Simulation summary

Q: What does DFT-r2SCAN give for interstitial oxygen near the interface of a HfO2/SiO2 stack on Si0.5Ge0.5(001) strained to the Si lattice (a-SiO2, 0.8 Å from interface 1 = upper Si0.5Ge0.5(001) surface in contact with SiO2, 2-fold Si-bonded in the 0 state, 2-fold in the -2 state) (remark: one site in one model; shallow levels aren't counted; its rebonding leaves an atom further out short of a bond)?
A: The stable defect charge at EF − EV = 0, with EV that of Si0.5Ge0.5 is 0.00 e and the q(EF = E_CBM), Si0.5Ge0.5 is -1 e.

Task: estimate the binary-encounter-Bethe (BEB) theory on G0W0 levels//ωB97X-D3(BJ) result for gaseous Me2O (name: dimethyl ether) (remark: not checked against measurements).
Answer: Maxwellian electron-impact ionization rate coefficient at Te = 2 eV 1.1e-16 m³/s, Maxwellian electron-impact ionization rate coefficient at Te = 3 eV 1e-15 m³/s, Maxwellian electron-impact ionization rate coefficient at Te = 5 eV 7.9e-15 m³/s and Maxwellian electron-impact ionization rate coefficient at Te = 10 eV 4.7e-14 m³/s

Task: estimate the ωB97M-V/SMD//B3LYP-D4 result for the hydrolytic scission of the Si–O linkage of Si(NH2)(OH)2-OSiH3, a molecular model of silicon oxynitride, facilitated by H3PO4 in aqueous medium (3 added explicit waters, c(etchant) = 1 mol/L, along the associative path) (remark: this method missed its lab check; probably overstates the barrier, as another protonated group would leave first; rough, as its top isn't a saddle).
Answer: in vacuo electronic energy contribution to the free energy of activation at 25 °C 195.8 kJ mol⁻¹, implicit solvation term in ΔG‡ (25 °C) -130.6 kJ mol⁻¹, zero-point component ΔE_ZPE of the Gibbs activation energy at 25 °C -8.0 kJ mol⁻¹, thermal contribution to the activation enthalpy (excluding zero-point energy) at 25 °C -0.1 kJ mol⁻¹ and −TΔ‡S (25 °C) -1.5 kJ mol⁻¹

Task: estimate the DFT-HSE06 result for W on Hf's site near the interface of monoclinic HfO2(001) on amorphous SiO2 (site 1.1 Å inside monoclinic HfO2, counted from interface 2, coordinated to 7 O) (remark: one site in one model; includes a wider rearrangement of the stack; this method missed its lab check).
Answer: defect level (-1/-2) measured from the valence band edge of monoclinic HfO2 5.40 eV, (-1/-2) charge transition level below the CBM of monoclinic HfO2 0.28 eV, Fermi level above the amorphous SiO2 VBM at which charge states -1 and -2 have equal formation energy 6.01 eV and CTL (-1/-2) depth below the a-SiO2 CBM 1.46 eV

Q: What does r2SCAN+rVV10 give for a freestanding (110)-oriented rutile SnO2 (P42/mnm) film 4 cation layers thick (2×1 lateral cell, per face 1 × 3 O taken out and 1 × 2 N put in their place, per 43 Å² cell) (remark: not checked against measurements; the k-mesh can miss a band edge)?
A: The mean IE of the two faces is 6.52 eV, the average electron affinity (EA) of the top and bottom surfaces is 5.96 eV and the calculated VBM–CBM gap (counting any surface states) is 0.56 eV.

Task: estimate the DD-r2SCAN result for a defect pair of substitutional W on the Hf site and substitutional Si on the Hf site in monoclinic HfO2 (P21/c) (total magnetization (μB): 1 for q = +1, 2 for q = 0, metastable minimum for q = 0) (remark: the host also self-traps holes; such values missed their lab check).
Answer: 0 K emission peak width (FWHM) for capture of a VBM hole by the 0 charge state 0.54 eV

Q: What does rev-vdW-DF2 give for the reaction SiBr2N(CH3)2* → N(CH3)2* + SiBr2* on Mo/Si-terminated tetragonal MoSi2(110)?
A: The TS N···Si distance (bond cleavage) is 2.43 angstrom, the magnitude of the imaginary vibrational wavenumber at the saddle point, slab kept rigid is 203 cm-1, the net QTAIM charge on the adsorbate in the transition state is -0.83 e and the zero-point energy contribution to the forward activation barrier is -0.01 eV.

Q: What does binary-encounter-Bethe (BEB) theory on G0W0 levels//ωB97X-D3(BJ) give for gaseous Si(SiH3)Cl (name: chloro(silyl)silicon) (remark: not checked against measurements)?
A: The electron-impact TICS at 10 eV is 0.359 Å², the electron-impact TICS at 12 eV is 0.908 Å², the electron-impact TICS at 15 eV is 2.81 Å², the electron-impact TICS at 20 eV is 5.99 Å², the electron-impact TICS at 30 eV is 9.84 Å² and the electron-impact TICS at 50 eV is 12.1 Å².